First-principles data

- ordered Si0.5Ge0.5O2 [P21], (100) surface plane, 4.4 Å slab: PBEsol EA 4.13 eV
- C15 V2Zr, Hf substitutional on Zr (Hf_Zr), substituted fraction x = 1/8: r²SCAN density of states N(E) averaged over approximately E_F ± 0.4 eV 1.696 states/eV per atom
- La2LuO6Y [P3m1], (11-20) surface plane, 7.6 Å slab: PBEsol EA 1.31 eV
- AlBIn2P4 [Cm]: vdW-DF-cx (remark: doubtful: it includes the strain energy of another functional's geometry) enthalpy of formation -0.11 eV per atom